TiTa6Nb2(01-13) surface (P-3m1) | DFT-r2SCAN | surface energy σ: 2.4 J/m^2
GdInO3 (Pnma), (121) surface | DFT-r2SCAN | surface energy σ: 1.3 J/m^2
ZnAlAsSe(010) surface (Pmn21) | DFT-r2SCAN | ionization energy: 5.5 eV
Y4Zn3Al (Pmmm) | DFT-r2SCAN | magnetic moment per atom: 0.0 μ_B/atom